Simulation summary

At the DFT (r2SCAN) level, GaN in P63mc (wurtzite structure, in biaxial tension in (10-10), equal strains in the plane, free along its normal) shows a ΔV/V0 at 0.8% biaxial strain of 1.1 %, a ΔV/V0 at 2% biaxial strain of 2.8 %, a ΔV/V0 at 4% biaxial strain of 5.7 %, a ΔV/V0 at 6% biaxial strain of 8.7 %, a ΔV/V0 at 8% biaxial strain of 11.9 % and a ΔV/V0 at 10% biaxial strain of 15.0 %.
According to DFT (r2SCAN), rhodium metal (Rh) in Fm-3m, #225 (pure shear stress on the (110) plane in the [001] direction) (remark: run without spin, though a magnetic state lies lower at the highest stress; past the first instability in r2SCAN) has a ΔV/V0 at shear strain γ = 14% of 2.0 %, a ΔV/V0 at shear strain γ = 17.5% of 3.1 %, a ΔV/V0 at shear strain γ = 21% of 4.4 %, a ΔV/V0 at shear strain γ = 24.5% of 5.9 %, a ΔV/V0 at shear strain γ = 28% of 7.5 % and a ΔV/V0 at shear strain γ = 29.8% of 8.4 %.
According to DFT (r2SCAN), silicon (Si) in Fd-3m, #227 (pure shear stress on the (110) plane in the [1-10] direction) has a ΔV/V0 at shear strain γ = 42% of -7.5 %.
At the DFT (r2SCAN) level, gallium(III) arsenide (GaAs) in F-43m, #216 (constant hydrostatic P = 8 GPa, tension ∥ [111], other σij relaxed, σ and ε referenced to the state under P alone) shows a volume change at 15% tensile strain of 9.3 %, a volume change at 17.5% tensile strain of 11.3 %, a volume change at 20% tensile strain of 13.3 %, a volume change at 21.4% tensile strain of 14.5 %, a volume change at 22.5% tensile strain of 15.3 % and a volume change at 23.8% tensile strain of 16.5 %.
At the DFT (r2SCAN) level, molybdenum disilicide (MoSi2) in I4/mmm, #139 (C11b structure, uniaxial [100] tension superimposed on a constant hydrostatic tensile stress of 2 GPa, other stress components relaxed, stress and strain relative to the hydrostatic state) shows a volume change at 1% tensile strain of 0.7 %, a volume change at 2.5% tensile strain of 1.6 %, a volume change at 5% tensile strain of 3.3 %, a volume change at 7.5% tensile strain of 5.0 %, a volume change at 10% tensile strain of 6.6 % and a volume change at 12.5% tensile strain of 8.3 %.
At the DFT (r2SCAN) level, LiNbO3 in R3c (LiNbO3-type structure, in uniaxial strain normal to (10-10), lateral lattice held) shows a volume change at 1.2% tensile strain of 1.2 %, a volume change at 3% tensile strain of 3.0 %, a volume change at 6% tensile strain of 6.0 %, a volume change at 7.5% tensile strain of 7.5 % and a volume change at 8.2% tensile strain of 8.2 %.
At the DFT (r2SCAN) level, indium(III) phosphide (InP) in F-43m, #216 (stretched along [100] with all other stress components relaxed to a constant 2 GPa hydrostatic tension, stress and strain in excess of their hydrostatic values) shows a volume change at 30% tensile strain of 16.5 %, a volume change at 32.5% tensile strain of 17.9 %, a volume change at 35% tensile strain of 19.1 %, a volume change at 37.5% tensile strain of 20.2 % and a volume change at 40% tensile strain of 20.5 %.
At the DFT (r2SCAN) level, gallium(III) oxide (Ga2O3) in C2/m, #12 (β-Ga2O3-type structure, b < c < a, β = 104°, equibiaxial tensile strain in the (010) plane, relaxed along the plane normal) (remark: past the first instability in r2SCAN) shows a ΔV/V0 at 14% biaxial strain of 25.1 % and a ΔV/V0 at 16% biaxial strain of 29.6 %.